DFT results

[revPBE] (11-20)-oriented VCrMo2N4 surface in P-3m1, 5.6 Å film (remark: doubtful): density of states N(E) averaged over approximately E_F ± 0.2 eV = 0.673 states/eV per atom
[PBE] (0 1 0)-oriented TaNbAsP surface in Imm2, 8.5 Å film: density of states N(E) averaged over approximately E_F ± 0.2 eV = 0.700 states/eV per atom
[WC] (1 1 1)-oriented fluorite-type AuAl2 surface, 3.5 Å film: density of states N(E) averaged over approximately E_F ± 0.2 eV = 0.390 states/eV per atom
[PBE] Ir, (001) slab, about 10 Å thick, with Co for the outermost Ir: density of states N(E) averaged over approximately E_F ± 0.2 eV = 1.256 states/eV per atom, spin polarization ratio near the Fermi energy = -44.68 %, highest spin moment of any atom = 1.816 Bohr magnetons
[PBEsol] (1 0 0)-oriented HfNiSi2 surface in Pmn2_1, 7.7 Å film: density of states N(E) averaged over approximately E_F ± 0.2 eV = 0.403 states/eV per atom
[r2SCAN] (1 0 0)-oriented AgIn surface in C2/m, 7.2 Å film: density of states N(E) averaged over approximately E_F ± 0.2 eV = 0.319 states/eV per atom
[PBE+D3(BJ)] TiSSe in P3m1, sheet, 2 layers: density of states N(E) averaged over approximately E_F ± 0.2 eV = 0.242 states/eV per atom
[rev-vdW-DF2] (1 1 0)-oriented Hf4NbC5 surface in I4/mmm, 9.1 Å film: density of states N(E) averaged over approximately E_F ± 0.2 eV = 0.206 states/eV per atom
[PBE] B1 ZrN: density of states N(E) averaged over approximately E_F ± 0.2 eV = 0.326 states/eV per atom, average Fermi velocity = 10.35 10⁵ m/s
[LDA] β-Sn in I41/amd: density of states N(E) averaged over approximately E_F ± 0.2 eV = 0.494 states/eV per atom, average Fermi velocity = 12.58 10⁵ m/s
[PBEsol] (0 1 0)-oriented HfTiSi4 surface in Amm2, 3.6 Å film: density of states N(E) averaged over approximately E_F ± 0.2 eV = 1.168 states/eV per atom
[PBE+D3] hcp Cu in P63/mmc, (0001) surface, 8.3 Å film: density of states N(E) averaged over approximately E_F ± 0.2 eV = 0.306 states/eV per atom
[PBEsol] (1 0 0)-oriented ZrNiSi2 surface in Pmn2_1, 7.7 Å film: density of states N(E) averaged over approximately E_F ± 0.2 eV = 0.342 states/eV per atom
[PBEsol] (1 0 0)-oriented CuVOTe surface in P4/nmm, 7.2 Å film: density of states N(E) averaged over approximately E_F ± 0.2 eV = 0.583 states/eV per atom, spin polarization ratio near the Fermi energy = 48.31 %, highest spin moment of any atom = 1.336 Bohr magnetons
[RPBE] MnAlGe, (100) film, about 8 Å thick, with Cr for the outermost Mn: density of states N(E) averaged over approximately E_F ± 0.2 eV = 0.491 states/eV per atom, spin polarization ratio near the Fermi energy = 9.64 %, highest spin moment of any atom = 2.925 Bohr magnetons
[PBE] (0 1 0)-oriented NbW surface in Cmmm, 9.0 Å film: density of states N(E) averaged over approximately E_F ± 0.2 eV = 0.856 states/eV per atom